First-principles data

At the rVV10 level, a neutral C vacancy (site 1 of 2) in graphite (C) [P63/mmc] (48-atom cell) shows an average outward relaxation of the first-neighbor shell around the defect of 0.026 Å and a largest displacement of a host atom of 0.032 Å.
At the PBEsol level, a neutral Sn-on-Si antisite (site 4 of 13) in monoclinic SnSi13 [Cm, #8] (42 atoms per supercell) shows an average outward relaxation of the first-neighbor shell around the defect of 0.174 Å and a largest displacement of a host atom of 0.181 Å.
According to r2SCAN, the neutral Nb vacancy in δ′-niobium(III) nitride (36 atoms per supercell) has an average outward relaxation of the first-neighbor shell around the defect of 0.095 Å and a largest displacement of a host atom of 0.114 Å.
At the r2SCAN level, the neutral Si vacancy in tetragonal Ru2YSi2 [I4/mmm, #139] (25 atoms per supercell) shows an average outward relaxation of the first-neighbor shell around the defect of -0.075 Å and a largest displacement of a host atom of 0.091 Å.
According to r2SCAN, the neutral Si vacancy (site 4 of 5) in monoclinic ordered Si2.5Ge1.5C [Cm, #8] (30 atoms per supercell) (remark: doubtful: a label or description may not fit the structure that was computed) has an average outward relaxation of the first-neighbor shell around the defect of 0.119 Å.
At the PBEsol level, a neutral Sn-on-Si antisite in SnSiO4 [Cmmm] (under +1% of biaxial strain in the (001) plane ({001} on the underlying tetragonal axes), 24-atom cell) shows an average outward relaxation of the first-neighbor shell around the defect of 0.175 Å and a largest displacement of a host atom of 0.207 Å.
At the PBE level, the neutral Al vacancy (site 2 of 2) in trigonal Al2Ga4N5P [P3m1, #156] (36 atoms per supercell) shows an average outward relaxation of the first-neighbor shell around the defect of 0.476 Å and a largest displacement of a host atom of 0.572 Å.
According to PBEsol, the neutral Ga vacancy (site 3 of 4) in trigonal AlGa2P3 [P3m1, #156] (48 atoms per supercell) has an average outward relaxation of the first-neighbor shell around the defect of -0.140 Å and a largest displacement of a host atom of 0.190 Å.
At the PBE level, the neutral N vacancy in trigonal Ga2NP [P3m1, #156] (36 atoms per supercell) shows an average outward relaxation of the first-neighbor shell around the defect of -0.024 Å and a largest displacement of a host atom of 0.698 Å.
At the r2SCAN level, a neutral P-on-Sb antisite in Al3PSb2 [Cm] (30-atom cell) shows an average outward relaxation of the first-neighbor shell around the defect of -0.208 Å and a largest displacement of a host atom of 0.221 Å.
According to r2SCAN, the neutral Al vacancy (next to 8 Al and 4 Ti) in tetragonal Al6TaTi [P4/mmm, #123] (32 atoms per supercell) has an average outward relaxation of the first-neighbor shell around the defect of -0.005 Å and a largest displacement of a host atom of 0.035 Å.
At the PBEsol level, the neutral Al vacancy (site 1 of 2) in rhombohedral Al2InScO6 [R3, #146] (40 atoms per supercell) shows an average outward relaxation of the first-neighbor shell around the defect of 0.219 Å and a largest displacement of a host atom of 0.259 Å.
At the PBEsol level, a neutral As-on-Sb antisite (site 1 of 2) in trigonal In3AsSb2 [P3m1, #156] (24 atoms per supercell) shows an average outward relaxation of the first-neighbor shell around the defect of -0.122 Å and a largest displacement of a host atom of 0.130 Å.
At the r2SCAN level, a neutral Ba vacancy in Ba2ZrSnO6 [P4/mmm] (30-atom cell) shows an average outward relaxation of the first-neighbor shell around the defect of 0.095 Å and a largest displacement of a host atom of 0.118 Å.
According to PBE+D3(BJ), a neutral Mo-on-W antisite in trigonal MoWS3Se [P3m1, #156] (24 atoms per supercell) has an average outward relaxation of the first-neighbor shell around the defect of -0.001 Å and a largest displacement of a host atom of 0.006 Å.
At the r2SCAN level, the neutral Zr vacancy in zirconium sulfocarbide MAX phase (32 atoms per supercell) shows an average outward relaxation of the first-neighbor shell around the defect of 0.125 Å and a largest displacement of a host atom of 0.125 Å.